DFT results

Task: estimate the DFT (r2SCAN) result for the (110) surface of Heusler Pd2TiAl (top layer Pd2TiAl, then Pd2TiAl).
Answer: E_vac − E_F 4.27 eV

Q: What does r2SCAN+rVV10 give for the (110) surface of tetragonal Ba2As (I4/mmm, tetragonal) (top layer a half layer of Ba, then BaAs)?
A: The E_vac − E_F is 2.11 eV.

Task: estimate the DFT (r2SCAN) result for the (10-10) surface of hexagonal La5Si3O13 (P6_3/m, hexagonal) (top layer 2 O, then SiO).
Answer: E_vac − E_F 3.88 eV

Q: What does DFT (r2SCAN) give for the (010) surface of monoclinic Ta2VC2 (C2/m, monoclinic) (top layer Ta2VC2, then Ta2VC2)?
A: The E_vac − E_F is 4.14 eV.

Q: What does DFT (r2SCAN) give for the (0001) surface of La3FeAl3Ge2 (P-62m) (ending in La3Fe over Al3Ge2)?
A: The E_vac − E_F is 2.92 eV.

Task: estimate the DFT (r2SCAN) result for the (101) surface of tetragonal LaFe2Ge2 (I4/mmm, tetragonal) (top layer Ge, then Fe).
Answer: E_vac − E_F 4.34 eV

Q: What does DFT (r2SCAN) give for the (211) surface of cubic Tb3Cu3Sb4 (I-43d, cubic) (top layer Sb, then Tb)?
A: The E_vac − E_F is 3.84 eV.

Task: estimate the DFT (r2SCAN) result for the (20-23) surface of hexagonal SmZnTl (P6_3/mmc, hexagonal) (top layer a half layer of Zn, then Tl).
Answer: E_vac − E_F 3.79 eV

Task: estimate the r2SCAN+rVV10 result for the (102) surface of tetragonal Ba5Hf4S13 (I4/mmm, tetragonal) (top layer BaS, then HfS2).
Answer: E_vac − E_F 4.03 eV

Q: What does DFT (r2SCAN) give for the (10-10) surface of hexagonal BaSn5 (P6/mmm, hexagonal) (top layer BaSn, then 2 Sn)?
A: The E_vac − E_F is 2.77 eV.

Q: What does DFT (r2SCAN) give for the (110) surface of orthorhombic tungsten aluminium boride (Cmcm, orthorhombic) (top layer a half layer of Al, then B)?
A: The E_vac − E_F is 4.57 eV.

Task: estimate the DFT (r2SCAN) result for the (110) surface of tetragonal CoGa5 (I4/mcm, tetragonal) (top layer Ga, then CoGa).
Answer: E_vac − E_F 4.22 eV

Q: What does DFT (r2SCAN) give for the (001) surface of monoclinic Y3CoSi3 (C2/m, monoclinic) (top layer Y, then Si)?
A: The E_vac − E_F is 2.93 eV.

Q: What does DFT (r2SCAN) give for the (10-1) surface of monoclinic Zr2TaC2 (C2/c, monoclinic) (top layer Zr2TaC2, then Zr2TaC2)?
A: The E_vac − E_F is 3.51 eV.

Q: What does DFT (r2SCAN) give for the (001) surface of tetragonal Cr5B2P (I4/mcm, tetragonal) (top layer 2 Cr, then CrB2)?
A: The E_vac − E_F is 4.20 eV.

Task: estimate the DFT (r2SCAN) result for the (20-1) surface of IrGe2 (C2/m) (ending in Ge over Ge and Ir).
Answer: E_vac − E_F 4.76 eV